Calculated properties

magnesium rhenium fluoride MgReF$_6$ in #148 by r²SCAN -> bulk modulus B 22 GPa
manganese niobium nitride MnNb$_2$N$_3$ in #182 by r²SCAN -> net magnetization 0.00 μ_B/atom
SrMgGe2 in Pnma by r²SCAN -> volumetric mass density 4.45 g cm⁻³, crystal binding energy relative to isolated atoms 3.36 eV/atom, density of states at the Fermi level 0.141 per eV per atom
silver tin arsenide Ag$_3$Sn$_6$As in #81 by r²SCAN -> E$_f$ 0.07 eV/atom
CuV2O6 in C2 by r²SCAN+U -> volumetric mass density 3.11 g cm⁻³, E$_{hull}$ (compound itself excluded from the hull) 41 meV per atom
CuFeSc2O6 in Pbam by r²SCAN+U -> calculated band gap 0.52 eV
NbO$_2$ (niobium dioxide) in #14 by r²SCAN -> net magnetization 0.00 μ_B/atom
iron aluminum molybdenum oxide Fe$_5$AlMo$_2$O$_{12}$ in #146 by r²SCAN+U -> E$_f$ -1.95 eV/atom
orthorhombic FeMoO3 in Pnma, No. 62 by r²SCAN+U -> bulk modulus B 158 GPa
magnesium aluminum selenide MgAl$_2$Se$_4$ in #166 by DD-r²SCANH with spin-orbit coupling -> calculated band gap 2.67 eV
TaO$_2$(NO$_3$) in #2 by r²SCAN+rVV10 -> calculated band gap 3.82 eV
NbPTe$_3$Se in #65 by r²SCAN+rVV10 -> calculated band gap 0.00 eV
MnAu$_4$ intermetallic in #87, double counting: fixed, bands: r2scan, kelvin: 600 by r²SCAN+DMFT at 600 K with a fixed double counting -> magnetic-ion PDOS normalized to the total DOS at the poorer DMFT gap edge (0 when the gap is absent or determined by a wide band) 0.00 %, DMFT average long-lived local moment per Mn atom 3.90 Bohr magnetons
sodium gallium chromium oxide NaGaCr$_2$O$_4$ in #160 by r²SCAN+U -> density of states at the Fermi level 0.03 per eV per atom
LiBaAs in P-6m2 by r²SCAN+rVV10 -> E$_f$ -1.15 eV/atom
PtN2O7 in P-1 by r²SCAN+rVV10 -> calculated band gap 1.27 eV
AgInS$_2$ (silver indium sulfide) in #166 by r²SCANh -> calculated band gap 1.01 eV [experiment: AgInS2 (chalcopyrite, I-42d): band gap = 1.9 eV (298 K, low-temperature form)]
magnesium aluminum nitride Mg$_3$Al$_3$N$_5$ in #10 by GW (G0W0 from r²SCAN) -> calculated band gap 3.99 eV
niobium selenide Nb$_2$Se$_5$ in #12 by r²SCAN+rVV10 -> volumetric mass density 6.02 g cm⁻³, E$_{hull}$ (compound itself excluded from the hull) 11 meV per atom, crystal binding energy relative to isolated atoms 4.74 eV/atom, density of states at the Fermi level 0.21 per eV per atom
cobalt rhodium silicide Co$_2$RhSi in #136 by r²SCAN -> maximum atomic magnetic moment μ$_{max}$ 1.64 Bohr magnetons, magnetisation μ$_{0M}$ 0.00 T, magnitude of the spin polarisation P at the Fermi energy 0.00 %, energetic preference for ferromagnetism over the lowest-lying alternative ordering -15 meV per magnetic atom
K$_4$CdSF$_4$ in #139 by derived from G0W0 from HSE06 -> band gap increase from HSE06 to G0W0 0.92 eV
CaBe$_4$CN$_2$ in #166 by diffusion Monte Carlo on cohesion (with LDA's fixed nodes) -> E$_{coh}$ (DMC) 4.90 eV/atom
Ti2Co3RhIn2 in P42/mcm by r²SCAN -> net magnetization 0.10 μ_B/atom
RbBC$_8$ in #174 by HSE -> calculated band gap 0.59 eV
(0 0 1) Ta$_3$BC$_2$ surface in #59 by r²SCAN -> work function φ 3.35 eV
CoNi in Fd-3m by r²SCAN -> bulk modulus B 220 GPa
Nb$_2$HgZn$_2$Al$_2$Si$_2$ in #139 by r²SCAN -> net magnetization 0.00 μ_B/atom
RhTaMoO7 in P63mc by r²SCAN+rVV10 -> net magnetization 0.00 μ_B/atom
hafnium cobalt boride HfCo$_3$B$_2$ in #166 by r²SCAN -> elastic shear modulus 161 GPa, E 403 GPa
lanthanum gadolinium oxide La$_{13}$Gd$_3$O$_{23}$ in #156, (11$\bar{2}$0) face by r²SCAN -> surface energy per unit area 1.11 J/m²
Ir$_2$SiO$_6$ in #193 by r²SCAN (remark: the magnetic order is undecided) -> net magnetization 0.00 μ_B/atom
potassium thallium silver sulfide K$_4$TlAgS$_4$ in #23 by r²SCAN -> volumetric mass density 3.38 g cm⁻³, E$_{hull}$ (compound itself excluded from the hull) 24 meV per atom, crystal binding energy relative to isolated atoms 2.98 eV/atom